DFT results

According to HSE06 hybrid DFT, a Sc substitutional on Hf (ScHf) in HZO (Cmmm) has a scandium displacement from the lattice site in the +1 charge state of 0.22 angstrom.